compound	symmetry	case	lab value	functional	remark	result
GeSi<sub>3</sub>	Amm2	V<sub>Si</sub><sup>0</sup> defect (next to 1 Ge and 3 Si), +0.75% biaxial (11-20) strain, 32-atom supercell, Si-rich conditions	-	DFT-PBEsol	-	formation enthalpy 2.52 eV
Pb<sub>3</sub>CdSe<sub>4</sub>	R-3m	Al<sub>Pb</sub> defect (site 1 of 2), substitution level 1/12	-	DFT-PBEsol	-	a-axis lattice constant 4.223 angstrom; c-axis length 40.87 angstrom; average distance from the dopant site to its 6 nearest neighbors 2.656 angstrom; lattice volume change on a per-atom basis -1.810 %
La2AuZn	P4/mmm	(110) surface, 10.7 Å film	-	DFT-PBE	-	E<sub>surf</sub> 0.77 J m⁻²
CaMnFeAs<sub>2</sub>	I-4m2	(100) surface, 5.7 Å thick	-	DFT (LDA)	-	density of states N(E) averaged over approximately E<sub>F</sub> ± 0.2 eV 0.785 states/eV per atom; spin polarization near the Fermi level 5.91 %; max. atomic spin moment m<sub>s</sub> 2.956 μB
In3Ga3As4Sb2	P1	neutral Ga-on-As antisite (site 4 of 4), 24-atom cell, from the pure elements	-	PW91	doubtful: it includes the strain energy of another functional's geometry	formation enthalpy 1.66 eV
beta-cristobalite SiO<sub>2</sub>	I-42d	(110) surface, 10.7 Å thick	SiO2 (phase not stated): mean surface energy = 0.287 J/m² (surface free energy in vacuo)	DFT-PBE	-	E<sub>surf</sub> 1.90 J m⁻²
rhombohedral LaAlO<sub>3</sub>	-	V<sub>Al</sub><sup>0</sup> defect, 40-atom host supercell, chemical potentials taken from the elemental phases	-	SevenNet-0 (machine-learned potential)	-	formation enthalpy 11.29 eV
CsKSn<sub>4</sub>Cl<sub>10</sub>	I422	-	-	DFT-PBE	doubtful	average electron effective mass 0.54 mₑ
BP	-	(110) film, about 10 Å thick, with N for the outermost P	-	vdW-DF-cx	-	E<sub>vac</sub> − E<sub>VBM</sub> 4.99 eV
Nb<sub>2</sub>CN	P4/mmm	-	-	DFT (LDA)	-	density of states N(E) averaged over approximately E<sub>F</sub> ± 0.4 eV 0.432 states/eV per atom
Na2TaNbO6	R3	-	-	SevenNet-0 (machine-learned potential)	-	G<sub>VRH</sub> 51.44 GPa; E<sub>Hill</sub> 133.7 GPa; C11 199.2 GPa; C12 70.40 GPa; C13 69.24 GPa; C33 184.6 GPa
PtAg<sub>3</sub>	Pm-3m	-	-	PET-OMat-S (machine-learned potential)	-	cell volume per atom 17.0 Å³/atom
Y<sub>2</sub>Sc<sub>3</sub>N<sub>5</sub>	R-3m	V<sub>Y</sub><sup>0</sup> defect, 30-atom host supercell, chemical potentials taken from the elemental phases	-	PET-OMat-S (machine-learned potential)	-	formation enthalpy 8.08 eV
Nb2W2S4Te3Se	-	sheet	-	DFT-PBEsol	doubtful	density of states N(E) averaged over approximately E<sub>F</sub> ± 0.4 eV 0.533 states/eV per atom
Al<sub>3</sub>AsN<sub>2</sub>	Cmc2<sub>1</sub>	-	-	DFT-PBE	-	heat of formation -0.91 eV atom⁻¹
Ag2S	P43212	(100) surface, 4.5 Å film	Ag2S (P21/c): electron affinity = 3.66 eV	DFT (LDA)	-	electron affinity 4.80 eV